With r²SCAN+rVV10, we obtain for BiCa2Li2Sb (P-6m2) an energy above hull of 30 meV/atom, a cohesive energy of 3.18 eV/atom, a density of 4.69 g/cm³ and a formation energy with spin-orbit coupling of -0.997 eV/atom.
Calculations on Cd3CaTl4F12 (Im-3m) with r2SCAN yield a distance to the next valence band of 0.32 eV.